At the PBE+D3 level, orthorhombic GeSiO4(1 1 0) (space group C222_1) (15.2 Å film) (remark: doubtful: it includes the strain energy of another functional's geometry) shows a surface energy γ of 1.03 J m-2.

According to r2SCAN, monoclinic GaAl3As2Sb2 (space group Pm) has a formation energy of -0.37 eV atom⁻¹.

At the r2SCAN+rVV10 level, a neutral Al-on-In antisite in AlIn3N4 (space group P-43m) (32-atom cell, from the pure elements) shows an E_f of -2.67 eV.

At the PBE level, zinc-blende indium bismuthide(1 1 0) (7.3 Å film) shows a nearest-neighbor distance averaged over all atoms of 2.959 Å, a film thickness (nucleus to nucleus) of 5.388 Å and a separation of the closest pair of atoms of 2.954 Å.

According to MACE-MPA-0 (machine-learned potential), trigonal GaAgCs2Cl6 (space group P-3m1) has a mean atomic volume of 32.1 Å³ per atom.

According to r2SCAN+rVV10, a neutral B interstitial in TiCo2NiSi5 (space group Imm2) (36-atom cell, from the pure elements) (remark: doubtful: it includes the strain energy of another functional's geometry) has an E_f of 1.10 eV.

According to PBEsol, a neutral vacant C site (Va_C) (site 5 of 6) in trigonal SnSiC2 (space group P3m1) (36-atom cell) has a mean radial shift ⟨Δr⟩ of the defect's first neighbours (negative if inward) of -0.008 Å and a largest displacement of a host atom of 0.431 Å.

According to PET-OMat-S (machine-learned potential), a neutral vacant Ag site (Va_Ag) in cubic SnAgLi2 (space group F-43m) (32-atom cell, from the pure elements) has an E_f of 1.00 eV.

At the MACE-MPA-0 (machine-learned potential) level, La incorporated on the Ba sublattice (La_Ba) in tetragonal Ni2BaP4 (space group I4/mmm) (1 in 4) shows a substitution energy E_sub of -0.25 eV.

At the PBE0 level, tetragonal InScN2 (space group P-4m2) shows a theoretical electronic band gap of 2.93 eV.

At the MACE-MPA-0+D3(BJ) (machine-learned potential) level, monoclinic Be2Na2O3 (space group P2_1/c) shows a formation energy of -2.31 eV atom⁻¹.

At the PBEsol level, neutral H in an interstitial position (H_i) in cubic TiHf3N4 (space group Pm-3m) (32-atom cell) shows a N(E) within ~0.4 eV of EF of 0.351 states/eV per atom.